DFT results

monoclinic HfO2 [P21/c], Nb on Hf's site next to Sr on Hf's site, charge -1, atom: Nb with 7 O at 1.87 to 2.29 Å, part of the defect by HSE06 ΔSCF on r2SCAN geometries (remark: such values missed their lab check, which had only other elements) => Nb 3d binding energy minus that of niobium substituting for hafnium in charge state +1 -0.67 eV